According to GGA-PBEsol, Ba4Sr3MgGe4 (space group Pm) (+0.75% biaxial strain in the (001) plane) has an energy difference ΔE with respect to the unstrained lattice of 0.486 meV per atom and an average in-plane stress (σ_xx + σ_yy)/2 (tensile > 0) of 0.346 GPa.

According to MACE-MPA-0 (machine-learned potential), In₃AsS₃ (space group Cm) (-0.75% biaxial strain in the (010) plane) has an energy difference ΔE with respect to the unstrained lattice of 0.598 meV per atom and an average in-plane stress (σ_xx + σ_yy)/2 (tensile > 0) of -0.444 GPa.

According to r²SCAN, delafossite YCuO2 (space group R-3m) (+2% biaxial strain in the (0001) plane) has an energy difference ΔE with respect to the unstrained lattice of 7.038 meV per atom and an average in-plane stress (σ_xx + σ_yy)/2 (tensile > 0) of 3.780 GPa.

According to MACE-MPA-0 (machine-learned potential), In₂Si₂O₇ (space group C2/m) (-4.5% biaxial strain in the (010) plane) has an energy difference ΔE with respect to the unstrained lattice of 37.59 meV per atom and an average in-plane stress (σ_xx + σ_yy)/2 (tensile > 0) of -10.86 GPa.

According to PET-OMAD-S (machine-learned potential), RbGeBi (space group P6₃mc) (+5.4% shear strain between [1-100] and [0001]) has an energy difference ΔE with respect to the unstrained lattice of 3.308 meV per atom and a shear stress τ of 0.542 GPa.

At the HSE12 level, In₈As₇Sb (space group P4̄m2) (+3.6% biaxial strain in the (001) plane) (remark: doubtful: the k-mesh, or the interpolation on it, may be too coarse) shows an energy difference ΔE with respect to the unstrained lattice of 21.11 meV per atom and an average in-plane stress (σ_xx + σ_yy)/2 (tensile > 0) of 2.954 GPa.

At the MACE-MPA-0 (machine-learned potential) level, MnAgCuAl (space group F-43m) (-1% biaxial strain in the (001) plane) shows an energy difference ΔE with respect to the unstrained lattice of 0.321 meV per atom and an average in-plane stress (σ_xx + σ_yy)/2 (tensile > 0) of -0.313 GPa.

At the GGA-PBEsol level, hafnium molybdenum tungsten oxide (Hf₂MoWO₁₀) (space group Pm) (+1% biaxial strain in the (001) plane, other dimensions held) shows an energy difference ΔE with respect to the unstrained lattice of 2.884 meV per atom and an average in-plane stress (σ_xx + σ_yy)/2 (tensile > 0) of 3.986 GPa.

According to GGA-PBEsol, Y₂Si₂O₇ (space group P2₁/m) (+2% biaxial strain in the (001) plane) has an energy difference ΔE with respect to the unstrained lattice of 6.514 meV per atom and an average in-plane stress (σ_xx + σ_yy)/2 (tensile > 0) of 4.228 GPa.

According to TM, calcium iridium arsenide (Ca₂Ir₃As₄) (space group P4mm) (+1.5% uniaxial strain along [001], other dimensions held) has an energy difference ΔE with respect to the unstrained lattice of 1.796 meV per atom and a tension-positive uniaxial stress of 2.110 GPa.

At the GGA-PBEsol level, cubic Laves phase PbAu₂ (-1.5% biaxial strain in the (001) plane) shows an energy difference ΔE with respect to the unstrained lattice of 3.626 meV per atom and an average in-plane stress (σ_xx + σ_yy)/2 (tensile > 0) of -1.462 GPa.

At the GGA-PBEsol level, molybdenum cobalt silicide (MoCo₃Si₄) (space group R3) (+3% biaxial strain in the (10-10) plane) shows an energy difference ΔE with respect to the unstrained lattice of 22.70 meV per atom and an average in-plane stress (σ_xx + σ_yy)/2 (tensile > 0) of 9.839 GPa.

According to EAM (force field), TiNi₅Cu₂ intermetallic (space group I4/mmm) (-0.8% biaxial strain in the (001) plane) has an energy difference ΔE with respect to the unstrained lattice of 0.817 meV per atom and an average in-plane stress (σ_xx + σ_yy)/2 (tensile > 0) of -1.454 GPa.

According to EAM (force field), Ti₅Pb intermetallic (space group Cmmm) (+1% biaxial strain in the (001) plane, other dimensions held) (remark: doubtful: it relaxed to a cell whose proportions differ from the given one's by over 8%) has an energy difference ΔE with respect to the unstrained lattice of 2.706 meV per atom and an average in-plane stress (σ_xx + σ_yy)/2 (tensile > 0) of 2.051 GPa.

According to CHGNet 0.3.0 (machine-learned potential), strontium calcium hafnium oxide (Sr₃Ca₃HfO₈) (space group C2/m) (+2% uniaxial strain along [001]) has an energy difference ΔE with respect to the unstrained lattice of 2.099 meV per atom and a tension-positive uniaxial stress of 2.082 GPa.

According to MACE-MPA-0 (machine-learned potential), L12 Pd₃Cr (+1.6% biaxial strain in the (001) plane) has an energy difference ΔE with respect to the unstrained lattice of 4.405 meV per atom and an average in-plane stress (σ_xx + σ_yy)/2 (tensile > 0) of 2.792 GPa.

At the r²SCAN level, chromium hafnium carbide (Cr₂Hf₂C₃) (space group R3m) (+1% biaxial strain in the (10-10) plane) shows an energy difference ΔE with respect to the unstrained lattice of 2.726 meV per atom and an average in-plane stress (σ_xx + σ_yy)/2 (tensile > 0) of 3.827 GPa.

At the MACE-MPA-0 (machine-learned potential) level, BaCa₂Sn intermetallic (space group Cmcm) (+1.6% biaxial strain in the (001) plane, other dimensions held) (remark: doubtful: it relaxed to a cell whose proportions differ from the given one's by over 8%) shows an energy difference ΔE with respect to the unstrained lattice of 3.601 meV per atom and an average in-plane stress (σ_xx + σ_yy)/2 (tensile > 0) of 0.863 GPa.

At the MS-B86bl level, SnPbTeSe (space group Pmm2) (-0.5% uniaxial strain along [100]) shows an energy difference ΔE with respect to the unstrained lattice of 0.152 meV per atom and a tension-positive uniaxial stress of -0.258 GPa.

At the PET-OMat-S (machine-learned potential) level, platinum germanide (Pt₇Ge) (space group Fm3̄m) (+2% uniaxial strain along [110], other dimensions held) shows an energy difference ΔE with respect to the unstrained lattice of 5.027 meV per atom and a tension-positive uniaxial stress of 4.809 GPa.

At the PET-OMat-S (machine-learned potential) level, Mn5Co6Ge (space group Immm) (+2% uniaxial strain along [001]) shows an energy difference ΔE with respect to the unstrained lattice of 3.531 meV per atom and a tension-positive uniaxial stress of 4.947 GPa.

According to BKS (force field), moganite (SiO₂) (+3% uniaxial strain along [100]) (remark: doubtful) has an energy difference ΔE with respect to the unstrained lattice of 3.981 meV per atom and a tension-positive uniaxial stress of 3.584 GPa.

According to r²SCAN, strontium scandium oxide (Sr₂Sc₂O₅) (space group P4/mmm) (-0.75% biaxial strain in the (100) plane) has an energy difference ΔE with respect to the unstrained lattice of 0.495 meV per atom and an average in-plane stress (σ_xx + σ_yy)/2 (tensile > 0) of -0.781 GPa.

According to PET-OMat-S+D3(BJ) (machine-learned potential), barium bismuth iodide (Ba₄BiI₅) (space group Immm) (+1.12% shear strain between [010] and [001]) has an energy difference ΔE with respect to the unstrained lattice of 0.080 meV per atom and a shear stress τ of 0.046 GPa.

At the r2SCAN+D3(BJ) level, Ga2IBr (space group C2/m) (-0.8% biaxial strain in the (001) plane) shows an energy difference ΔE with respect to the unstrained lattice of 0.837 meV per atom and an average in-plane stress (σ_xx + σ_yy)/2 (tensile > 0) of -0.424 GPa.

According to SevenNet-0 (machine-learned potential), Cd₂Ag₄SiGeS₈ (space group Pm) (-2% biaxial strain in the (001) plane) has an energy difference ΔE with respect to the unstrained lattice of 2.983 meV per atom and an average in-plane stress (σ_xx + σ_yy)/2 (tensile > 0) of -0.983 GPa.

At the r2SCAN+rVV10 level, MgTeMoO₆ (space group P2₁2₁2) (+3% biaxial strain in the (001) plane, other dimensions held) shows an energy difference ΔE with respect to the unstrained lattice of 15.50 meV per atom and an average in-plane stress (σ_xx + σ_yy)/2 (tensile > 0) of 6.383 GPa.

According to r²SCAN, Hf₆Zn₄InPb intermetallic (space group I4/mmm) (+3% biaxial strain in the (001) plane, other dimensions held) (remark: doubtful) has an energy difference ΔE with respect to the unstrained lattice of 24.49 meV per atom.

At the Stillinger-Weber (force field) level, Cd₂SeTe (space group P4̄m2) (+1% uniaxial strain along [100]) shows an energy difference ΔE with respect to the unstrained lattice of 0.603 meV per atom and a tension-positive uniaxial stress of 0.630 GPa.

According to MEAM (force field), MnFe intermetallic (space group Cmmm) (+2.4% biaxial strain in the (010) plane) has an energy difference ΔE with respect to the unstrained lattice of 4.001 meV per atom and an average in-plane stress (σ_xx + σ_yy)/2 (tensile > 0) of 1.828 GPa.

According to rigid-ion Morse (force field), CaGeO₃ wollastonite (+2.4% biaxial strain in the (001) plane, other dimensions held) has an energy difference ΔE with respect to the unstrained lattice of 9.629 meV per atom and an average in-plane stress (σ_xx + σ_yy)/2 (tensile > 0) of 4.242 GPa.

At the CHGNet 0.3.0 (machine-learned potential) level, Ruddlesden-Popper TiSr₂O₄ (+1.5% biaxial strain in the (001) plane) shows an energy difference ΔE with respect to the unstrained lattice of 3.756 meV per atom and an average in-plane stress (σ_xx + σ_yy)/2 (tensile > 0) of 2.664 GPa.